DFT results

Task: estimate the rev-vdW-DF2//r²SCAN+rVV10 result for the ligand transfer O* + BF3 → O-BF2* + F*, which hands F to a top Sn atom (originally bonded to 5 O) on clean SnO₂(110) (rutile) (in-plane supercell area: 1.29 nm2) (remark: not checked against measurements; sensitive to the slab's thickness).
Answer: reaction energy relative to the separated reactants, at the most favorable site found -1.42 eV

Task: estimate the r2SCAN result for an O atom (bonded to 4 Zn at 1.95 to 2.09 Å) in a-GaZnO (Ga:Zn = 1:5) (pristine structure from quench run 3) (remark: such values missed their lab check; a learned potential made the glass).
Answer: ¹⁷O C_Q 3.02 MHz and electric-field-gradient (EFG) asymmetry η 0.52

Task: estimate the r2SCAN result for the F-43m phase of ZnSe with Cu-for-Zn substitution at 6.25% of the Zn positions (doping level 1.4×10²¹ cm⁻³) (periodic charge-neutral doping, pristine r2SCAN lattice constants, SOC not included) (remark: not checked against measurements).
Answer: distance of the Fermi level below the top of the valence band when as many holes are added to the undoped host's rigid bands 0.225 eV and Fermi-level density of states N(E_F) for the same number of holes in rigid host bands 9.5e+21 per eV per cm³

Q: What does ωB97M-V/SMD//B3LYP-D4 give for the oxidation of the SiGe model compound Ge(SiH₃)₂(OH)–H at the Ge–H bond with HO₂⁻ in aqueous solution (single-step oxidation in 1 M etchant, 3 extra water molecules treated explicitly) (remark: this method missed its lab check; probably too high, as this functional overestimates saddles with a long O-O bond; ωB97M-V's barriers for Ge and SiGe are far above those from measured etch rates)?
A: The ΔE‡_elec(gas) contribution to ΔG‡ (25 °C) is -10.3 kJ mol⁻¹, the continuum solvation component of the Gibbs free energy barrier at 25 °C is 70.3 kJ mol⁻¹, the ZPE contribution to ΔG‡ at 25 °C is 0.6 kJ mol⁻¹, the thermal enthalpy component of the free energy barrier at 25 °C is 0.9 kJ mol⁻¹ and the contribution of the entropy of activation to ΔG‡ at 25 °C (−TΔS‡) is 51.4 kJ mol⁻¹.

Task: estimate the optB88-vdW on rev-vdW-DF2 geometries result for an ordered monolayer of the phosphonic acid C7H9O3P (R-PO(OH)2 → RPO3H* + H*, R = benzyl, H* on a surface anion) on clean alpha-Al₂O₃ (0001) (remark: not checked against measurements; a small difference, which magnifies errors; at one density or more, protons moved, so the layer isn't quite the equation's product; at one density or more, includes a rearrangement of the surface).
Answer: ΔE_rxn per additional molecule for a coverage change from 2.56 to 3.41 nm⁻² (exothermic if negative) -2.4 eV

Task: estimate the HSE06 ΔSCF on r²SCAN geometries result for a Zn atom (with a share of the trapped electrons; neighbours O at 2.09, 2.10 and 2.12 Å; nearest metal Zn at 2.61 Å; 1.65 Å from the defect) at an O vacancy holding one H (charge -1; as H on metal; the missing O was bonded to 4 Zn; nearest metals Zn at 1.6 Å, Zn at 1.6 Å, Zn at 1.8 Å, Zn at 2.1 Å and Zn at 3.3 Å) in a-InZnO (In:Zn = 1:2) (remark: not checked against measurements; a learned potential made the glass; it may ionize in a larger cell; metals trap two of the electrons, and in HSE06 such forms are almost never as stable as charge +1; without the cell's charged background, about 0.2 eV higher per unit of positive charge).
Answer: ΔBE(Zn 2p) relative to the Zn mean in the defect-free film 0.13 eV

Q: What does r²SCAN-D4/SMD//B3LYP-D4 with 12 explicit outer waters give for the conversion of [Cu(H₂O)₆]²⁺ to dissolved [Cu(C₄H₅NO₄)(H₂O)₂] in water with uptake of one C₄H₅NO₄²⁻ and loss of 4 H₂O (ligand, in any protonation state: L-aspartate) (remark: the same calculation in ωB97M-V/SMD missed its lab check; the method's mean absolute error on like measurements is 2.9 log units)?
A: The log10 of the association constant at 25 °C is 16.9.

Task: estimate the LAK ΔSCF on r²SCAN geometries result for an O atom (neighbours Zn at 1.97 Å (which has 4 O), In at 2.07 Å (5 O), Zn at 2.08 Å (5 O)) in amorphous In-Zn oxide (In:Zn = 1:5) (defect-free, quenched sample 6) (remark: not checked against measurements; a learned potential made the glass).
Answer: ΔBE(O 1s) relative to the O mean in the defect-free film -0.53 eV

Task: estimate the RPBE//rev-vdW-DF2 result for SiH₃N(CH₃)₂* → N(CH₃)₂* + SiH₃* on I-precovered, Si-terminated Mo₃Si(110) (5.9 I/nm²) (periodic surface cell of 1.35 square nanometres) (remark: the layer rearranges into a higher form than its reference, and a lower one may exist; it binds differently on the clean surface).
Answer: transition-state energy relative to that on the clean surface, both referenced to the gas phase 3.24 eV

Q: What does r2SCAN give for an O atom (bonded to 2 Ga and 1 Zn at 1.84 to 1.98 Å) in amorphous oxide with a metal composition of In:Ga:Zn = 2:1:3 (pristine structure from quench run 3) (remark: such values missed their lab check; a learned potential made the glass)?
A: The ¹⁷O C_Q is 4.88 MHz and the electric-field-gradient (EFG) asymmetry η is 0.73.

Q: What does PBEsol give for a single Co adatom on Ta(110) with Mn in a quarter of its top layer (remark: the adatom is partly embedded, or the surface buckles under it; functionals disagree on its spin; the clean slab's structure differs between functionals; the added element's arrangement is assumed)?
A: The energy change for site exchange with a surface atom is 0.033 eV.

Q: What does r2SCAN give for C on O's site with added H near the interface of amorphous SiO2 on amorphous InGaZnO4 (model 2) (3.4 Å into the amorphous InGaZnO4 from interface 2) (remark: one site in one model; not checked against measurements)?
A: The binding energy of H relative to a free H atom (positive if bound), charge state -1 before and after binding is 4.01 eV.

Q: What does r²SCAN+rVV10 + harmonic transition-state theory on rescaled r²SCAN geometries and vibrations give for migration of the B interstitial in CoSi₂ (cobalt disilicide) (Fm3̄m) (resting state: B_Co + kicked-out Co) (remark: not checked against measurements; the lowest interstitial has a host atom off its site, which may take a high barrier to reach; in the undisturbed crystal it would dissolve less, bind to vacancies much more strongly and perhaps move faster; reaching this path from the most stable site may cost more)?
A: The log₁₀ D (D in m²/s) at 100 °C is -41.1, the log₁₀ D (D in m²/s) at 400 °C is -25.6, the log₁₀ D (D in m²/s) at 800 °C is -18.4, the apparent activation energy of the diffusion coefficient at 400 °C is 2.57 eV and the base-10 logarithm of the Arrhenius prefactor for diffusion in m²/s at 400 °C is -6.3.

Q: What does DD-PBE0 on HSE06 geometries give for O on C's site next to Ti on Si's site in 4H-SiC (P63mc) (4H polytype, charge +1, spin 1/2, on the hexagonal site of C and the quasi-cubic site of Si, about Cs symmetry)?
A: The total carbon spin population is 0.04 electrons, the total oxygen spin population is 0.04 electrons, the total silicon spin population is 0.10 electrons and the total titanium spin population is 0.82 electrons.

Task: estimate the PBEsol result for migration of the Pt interstitial in A-type lanthanum oxide (path: the lowest for long-range travel within one plane, charge +2) (remark: not checked against measurements).
Answer: activation energy for migration 1.91 eV

Task: estimate the LDA on r²SCAN+rVV10 geometries result for a free-standing (112) film of 8 cation layers cut from tetragonal (P42/nmc) HfO2 (indexed on a 3.6 × 3.6 × 5.2 Å cell, with 1 H2O taken up on each face per 36 Å² cell) (remark: not checked against measurements; it may have no barrier to the lower form; sensitive to the arrangement of H; only metastable).
Answer: absolute vacuum-level difference between the two surfaces 0.00 eV

Task: estimate the PBE0-D3(BJ) on r²SCAN+rVV10 geometries result for one Xe atom in non-crystalline GeS₂ (lowest-energy solute site in one amorphous cell, centred 3.71 Å from the nearest atom of the solute-free host, minimum solute–host separation r(Xe–S) = 3.74 Å) (remark: not checked against measurements; a learned potential made the glass).
Answer: energy of solution from the gas phase (negative if energetically favourable) -0.48 eV

Q: What does LAK on r²SCAN geometries give for an O atom (neighbours Ga at 1.82 Å (which has 4 O), Ga at 1.91 Å (4 O), Ga at 1.92 Å (4 O); 1.72 Å from the defect) at an O vacancy (charge +2; the missing O was bonded to 2 Ga and 1 Zn; nearest metals Ga at 1.8 Å, Zn at 2.3 Å, Ga at 2.4 Å, Ga at 3.1 Å and Ga at 3.1 Å) in a-GaZnO (Ga:Zn = 2:1) (remark: such values missed their lab check; a learned potential made the glass)?
A: The ¹⁷O C_Q is 6.28 MHz and the electric-field-gradient (EFG) asymmetry η is 0.04.

Task: estimate the RPBE on r²SCAN geometries result for a substitutional Nb impurity at the Ta site in TiTaN₂ (I4₁/amd) (ordered phase of the alloy) (remark: not checked against measurements).
Answer: dissolution energy of Nb with elemental bulk Nb and Ta as reference states -0.10 eV

Q: What does r2SCAN give for an O atom (bonded to 2 In and 1 Ga; 3.62 Å from the defect) at an O vacancy with one H 3.6 Å away (charge -1; as H on metal; the missing O was bonded to 2 In and 1 Zn; the metals nearest to the vacant site are In at 1.6 Å, In at 2.1 Å, In at 2.2 Å, Zn at 2.6 Å and Zn at 3.1 Å) in amorphous oxide with a metal composition of In:Ga:Zn = 3:1:1 (remark: such values missed their lab check; a learned potential made the glass; it may ionize in a larger cell; metals trap two of the electrons, and in HSE06 such forms are almost never as stable as charge +1)?
A: The ¹⁷O C_Q is 4.19 MHz and the electric-field-gradient (EFG) asymmetry η is 0.55.

Task: estimate the RPBE result for Fe-doped Cu Σ5 (210)[001] symmetric tilt grain boundary (fcc) (area per solute atom of 0.86 nm²) (remark: only its sign in r2SCAN was checked against measurements).
Answer: Rice-Wang change in work of separation per solute atom, solute at its most stable site on either fracture surface (negative if embrittling) -0.14 eV

Q: What does PBEsol (partly with r²SCAN force constants) + T-matrix and Boltzmann transport give for a substitutional Sc impurity at the Zn site in ZnInGaO₄ (indium gallium zinc oxide) (R3m) (ordered host, 1×10²⁰ defects per cm³ in charge state +1, excluding free-carrier scattering) (remark: the same calculation in r2SCAN missed its lab check on dopants that give free carriers; the real, disordered material conducts heat much less well)?
A: The average phonon-defect scattering rate at 1.5 THz due to the mass difference only is 0.057 ns⁻¹.

Task: estimate the r²SCAN on HSE06 geometries result for a pair made of a substitutional W impurity at the Hf site and a H interstitial defect in ordered Hf₀.₅Zr₀.₅O₂ (Pc) (polar orthorhombic phase, Hf and Zr in alternate (001) planes, charge -2, spin 1/2, about C1 symmetry, nucleus: O with 2 Zr at 2.03 to 2.15 Å and 1 Hf at 2.12 Å, 3.25 Å from the atom with the most spin) (remark: in a test radical the isotropic part was over 25% off the all-electron value).
Answer: ¹⁷O hyperfine coupling (A_xx + A_yy + A_zz)/3 -7.21 MHz and axial component of the ¹⁷O hyperfine tensor, (A∥ − A_iso)/2 -1.64 MHz

Task: estimate the collision theory for hard spheres 5 Å across result for the gas-phase abstraction pathway from InF₃ + GeH₃ to InF₂ + GeH₃F (remark: not checked against measurements; no saddle was found, and the real rate may be far lower).
Answer: upper limit to log₁₀ k at 100 °C (high-pressure limit, k in cm³ molecule⁻¹ s⁻¹) -9.5, upper limit to log₁₀ k at 200 °C (high-pressure limit, k in cm³ molecule⁻¹ s⁻¹) -9.5, upper limit to log₁₀ k at 300 °C (high-pressure limit, k in cm³ molecule⁻¹ s⁻¹) -9.4 and upper limit to log₁₀ k at 400 °C (high-pressure limit, k in cm³ molecule⁻¹ s⁻¹) -9.4